Compound, Case, Method, Remark, Charge state stable throughout the band gap of amorphous InGaZn4O7 [e]
interstitial H near the interface of amorphous HfO2 on amorphous InGaZn4O7, "3.9 Å into the amorphous InGaZn4O7 from interface 2, bonded to 1 O at charge +1, bonded to 2 Zn at charge -1", HISS, one site in one model; shallow levels aren't counted, 1
missing O atom near the interface of amorphous Al2O3 with amorphous InGaZn4O7, "2.1 Å into the amorphous Al2O3 from interface 2, at a site bonded to 3 Al", HISS, one site in one model; shallow levels aren't counted; a nearby site is lower; a lower state of another sort isn't counted; a lower structure may be missing, 2